Simulation summary

## ordered Zn0.4Cd0.6S0.6Te0.4 (space group R3m, no. 160)
r2SCAN results
remark: doubtful: the gap is so narrow that the bands may be inverted
harmonic mean of the directional hole effective masses: 0.293 m₀

## Na2AuPO4 (space group I-42m, no. 121)
r2SCAN results
harmonic mean of the directional hole effective masses: 1.609 m₀